r²SCAN predicts that a neutral Ga-site vacancy (VGa) in intermetallic Hf₆RhGa₂ (space group P-62m) has a change in net spin moment caused by a single vacancy of 0.00 μ_B.
r2SCAN+rVV10 predicts that a neutral Tl-site vacancy (VTl) in RbTlAt₄ (space group I4mm) has a change in net spin moment caused by a single vacancy of 0.00 μ_B.
r²SCAN predicts that a neutral Ni vacancy in Zr3NiPt2 (space group Cmcm) has a change in net spin moment caused by a single vacancy of 0.00 μ_B.
r²SCAN predicts that a neutral Zn-site vacancy (VZn) in potassium zinc hydride (KZnH₃) (space group C2/c) has a change in net spin moment caused by a single vacancy of 0.00 μ_B.
HSE06 predicts that a neutral Se-site vacancy (VSe) in LiSr₄AgAs₂Se₂ (space group Pmmn) has a change in net spin moment caused by a single vacancy of 0.00 μ_B.
r2SCAN+rVV10 gives a neutral Mo-site vacancy (VMo) in bulk Janus 3R-molybdenum sulfide selenide a change in net spin moment caused by a single vacancy of 0.00 μ_B.
r²SCAN predicts that a neutral N-site vacancy (VN) in titanium molybdenum nitride (Ti₂₅Mo₅N₂₉) (space group P4/m) has a change in net spin moment caused by a single vacancy of 1.05 μ_B.
r²SCAN gives a neutral Zr-site vacancy (VZr) in intermetallic Zr₂₆Pd₂₁Cu₅Sn₂₆ (space group R3) a change in net spin moment caused by a single vacancy of 0.00 μ_B.
r²SCAN predicts that a neutral W-site vacancy (VW) in alpha-tungsten monoboride has a change in net spin moment caused by a single vacancy of 0.00 μ_B.
r²SCAN gives a neutral O-site vacancy (v_O) in barium bismuth vanadium oxide (Ba₂BiV₃O₁₁) (space group P2₁/c) a change in net spin moment caused by a single vacancy of 2 μ_B.
r²SCAN predicts that a neutral N-site vacancy (VN) in Y₂Si₄N₇ (space group P1) has a change in net spin moment caused by a single vacancy of 1 μ_B.
r²SCAN predicts that a neutral N vacancy in Mn2TaWN4 (space group Pmmn) has a change in net spin moment caused by a single vacancy of 0.14 μ_B.
r²SCAN gives a neutral O-site vacancy (VO) in ordered Mg₀.₅Zn₀.₅O (space group Pmc2₁) a change in net spin moment caused by a single vacancy of 0.00 μ_B.
r2SCAN+rVV10 gives a neutral Te-site vacancy (VTe) in lead tin telluride (Pb₇SnTe₈) (space group Fm-3m) a change in net spin moment caused by a single vacancy of 0.00 μ_B.
LDA gives a neutral Pt-site vacancy (VPt) in titanium platinum silicide (TiPt₅Si) (space group P4/mmm) a change in net spin moment caused by a single vacancy of 0.00 μ_B.
r²SCAN gives a neutral Se-site vacancy (VSe) in Mg₁₁As₄Se₅ (space group R-3m) a change in net spin moment caused by a single vacancy of 0.00 μ_B.
r²SCAN predicts that a neutral O-site vacancy (VO) in copper scandium oxide (CuSc₇O₁₂) (space group R3) has a change in net spin moment caused by a single vacancy of -2 μ_B.
r²SCAN predicts that a neutral Sn-site vacancy (VSn) in intermetallic RhSn₄ (space group I4₁/acd) has a change in net spin moment caused by a single vacancy of 0.00 μ_B.
r2SCAN+rVV10 predicts that a neutral Se-site vacancy (VSe) in Ba₂SrGe₂Si₂Se (space group Ima2) has a change in net spin moment caused by a single vacancy of 0.00 μ_B.
r2SCANh gives a neutral Se-site vacancy (VSe) in lithium bismuth selenide (Li₇BiSe₂) (space group Ibam) a change in net spin moment caused by a single vacancy of 0.00 μ_B.
r²SCAN predicts that a neutral Pt vacancy in Ba3Pt4Au11 (space group P-62m) has a change in net spin moment caused by a single vacancy of 0.00 μ_B.
r2SCAN+rVV10 predicts that a neutral Te-site vacancy (VTe) in strontium lead telluride (SrPbTe₂) (space group P4/mmm) has a change in net spin moment caused by a single vacancy of 0.00 μ_B.
r²SCAN gives a neutral Ru-site vacancy (VRu) in ruthenium beryllium hydride (RuBe₂H₆) (space group R-3) a change in net spin moment caused by a single vacancy of 0.00 μ_B.
r²SCAN predicts that a neutral O-site vacancy (VO) in platinum titanium oxide (Pt₂TiO₆) (space group P4₂/mnm) has a change in net spin moment caused by a single vacancy of 0.00 μ_B.
r2SCAN+rVV10 gives a neutral Hg-site vacancy (VHg) in zirconium silver mercury antimonide (Zr₁₅Ag₂Hg₂Sb) (space group R-3m) a change in net spin moment caused by a single vacancy of 0.00 μ_B.
r²SCAN predicts that a neutral Sn-site vacancy (VSn) in ScZr₇Ni₄Pd₄Sn₈ (space group Imm2) has a change in net spin moment caused by a single vacancy of 0.00 μ_B.
r²SCAN predicts that a neutral Zr-site vacancy (VZr) in intermetallic Zr₁₃Pd₁₁Cu₂Pb₁₃ (space group P1) has a change in net spin moment caused by a single vacancy of 0.00 μ_B.
r²SCAN gives a neutral In-site vacancy (VIn) in indium chromium titanium nitride (In₂Cr₂Ti₇N₈) (space group P-3m1) a change in net spin moment caused by a single vacancy of 0.29 μ_B.
r²SCAN gives a neutral Ga-site vacancy (VGa) in molybdenum gallium boride (Mo₃Ga₂B₄) (space group Immm) a change in net spin moment caused by a single vacancy of 0.00 μ_B.
r²SCAN gives a neutral Ag vacancy in Ag3VSe4 (space group P-43m) a change in net spin moment caused by a single vacancy of 0.00 μ_B.
r²SCAN gives a neutral Ge-site vacancy (VGe) in Ca₁₅Ge₉O₃₂ (space group P1) a change in net spin moment caused by a single vacancy of 0.00 μ_B.
r²SCAN gives a neutral Ag-site vacancy (VAg) in cesium silver tantalum telluride (Cs₂AgTaTe₄) (space group Fddd) a change in net spin moment caused by a single vacancy of 0.00 μ_B.